Crystal & Symmetry & Functional & Remark & Result \\
\hline
tetragonal Cs3SiF7 & #127 & DFT-r2SCAN & - & bulk modulus 28 GPa \\
K2BiHCl6 & P1 & r2SCAN+rVV10 shifted to the HSE06 gap & - & refractive index at 589 nm (at 47° from a) 1.80; refractive index at 589 nm (at 42° from c) 1.81; refractive index at 589 nm (at 48° from b) 1.88 \\
CaCu5-type lanthanum pentanickel & #191 & DFT-r2SCAN & - & permittivity at 633 nm (ε1) -6.8; permittivity at 633 nm (ε2) 25 \\
monoclinic ZnLa4C & #15 & DFT-r2SCAN & - & electrons per atom (filled shells, C 2p) 3.0; band centre from the Fermi level (filled shells, C 2p) -2.04 eV \\
Y6GaTe5 & C2/m & r2SCAN+rVV10 & - & mean interband ε2 from 800 to 2500 nm 6.7 \\
MgTi3Se6 & P21/m & r2SCAN+rVV10 & - & magnetisation 0.11 T; spin polarisation at Fermi level 67 % \\
hexagonal AlHf4C2N & #194 & DFT-r2SCAN & - & field gradient Vzz (N) -0.66 ×10²¹ V/m²; field gradient's asymmetry (N) 0.00; quadrupole coupling size (N) 0.328 MHz; highest NQR line (N) 0.246 MHz \\
Zr6NiBi2 & P-62m & DFT-r2SCAN & metallic, and in good metals electrons carry most of the heat & bulk over shear modulus 1.86; longitudinal sound speed 4.76 km/s; transverse sound speed 2.66 km/s; mean sound speed 2.96 km/s; Debye temperature 314 K; minimum lattice thermal conductivity 0.71 W/(m K) \\
tetragonal Ni4CaSi2 & #140 & DFT-r2SCAN & - & electrons per atom (filled shells, Ni 3d) 8.9; band centre from the Fermi level (filled shells, Ni 3d) -2.09 eV; electrons per atom (filled shells, Si 3p) 3.3; band centre from the Fermi level (filled shells, Si 3p) -4.02 eV \\
tetragonal SnPd2La2 & #127 & DFT-r2SCAN & - & plasma frequency 3.55 eV; rms Fermi velocity 4.89 ×10⁵ m/s; resistivity times mean free path 20.2 ×10⁻¹⁶ Ω m²; lowest plasma frequency 3.18 eV; highest plasma frequency 4.20 eV; resistivity times mean free path along best axis 16.4 ×10⁻¹⁶ Ω m² \\
InSnAsSe & P3m1 & r2SCAN+rVV10 & - & gap slope with pressure -98.9 meV/GPa; calculated gap slope with log volume 2.49 eV; calculated least direct gap slope with log volume 2.07 eV; hydrostatic bulk modulus 25.2 GPa \\
triclinic ordered CuGa0.75Al0.25Se2 & #1 & DFT-r2SCAN & - & hole mass (at 33° from the normal to the ac plane) 0.54 m_e; hole mass (at 10° from a) 0.83 m_e; hole mass (at 27° from the normal to the ab plane) 0.84 m_e \\
rhombohedral Au2CuPtBa6 & #146 & DFT-r2SCAN & - & elastic constant (C15) -0.5 GPa \\
tetragonal GaMnCu2Se4 & #121 & DFT-HSE06 & - & calculated band gap 0.00 eV \\
monoclinic W2Ti4C3S3 & #15 & DFT-r2SCAN & - & mean Bader charge (Ti) 1.62 e; mean Bader charge (W) 1.38 e; mean Bader charge (C) -1.86 e; mean Bader charge (S) -1.23 e \\
triclinic RuNi2Se4 & #2 & DFT-r2SCAN & - & volume 17.3 Å³ per atom \\